DFT results

Q: What does r²SCAN give for F on N's site with added H near the interface of SiO2 on the polar faces of GaN (3.2 Å from the SiO2/Ga-face GaN(0001) interface (interface 1), on the GaN side) (remark: one site in one model; a metastable level in HSE06; an unsure charge correction; its depth differs with its charge; the same calculation in HSE06 missed its lab check)?
A: The defect transition level (+3/+2) above EV of GaN is 2.18 eV.

Task: estimate the HSE result for a V_N–H complex near the Si3N4/polar GaN interface (6.0 Å from the Si3N4/N-face GaN(000-1) interface (interface 2), on the GaN side) (remark: one site in one model; a metastable level; this method missed its lab check).
Answer: defect transition level (+1/0) above EV of GaN 1.97 eV

Task: estimate the TASK result for an O vacancy with added H near the Al2O3/GaN(0001) interface (amorphous Al2O3 on GaN(0001) (Ga face), interface no. 1, 2.7 Å from the interface into the Al2O3) (remark: one site in one model; one charge is only metastable; the same calculation in HSE06 missed its lab check).
Answer: defect transition level (+1/0) above EV of GaN 3.70 eV

Q: What does HISS give for an O vacancy near the interface of Al2SiO5 on GaN(0001) (0.8 Å into the amorphous Al2SiO5 from interface 1, the Ga face, (0001), of GaN against Al2SiO5, at a site bonded to 2 Al + 1 Ga) (remark: one site in one model; a lower structure may be missing; the same calculation in HSE06 missed its lab check)?
A: The defect transition level (+2/+1) above EV of GaN is 2.94 eV.

Q: What does TASK give for Ga vacancy near the pseudomorphic Al0.5Ga0.5N/GaN(0001) interface (d = 1.0 Å into Al0.5Ga0.5N from interface 2, (000-1) N-face of GaN abutting Al0.5Ga0.5N, NN: 4 N) (remark: one site in one model; one charge is only metastable; a broken-symmetry spin state; the same calculation in HSE06 missed its lab check)?
A: The defect transition level (+1/0) above EV of GaN is -0.08 eV.

Q: What does HISS give for interstitial H near the HfO2/GaN(0001) interface (in GaN, 5.1 Å from interface 2 on its N face (000-1) facing HfO2, relaxed with 1 N bond(s) at charge +1 and 3 Ga bond(s) at charge -1) (remark: one site in one model; a metastable level in HSE06; the same calculation in HSE06 missed its lab check)?
A: The defect transition level (0/-1) above EV of GaN is 2.25 eV.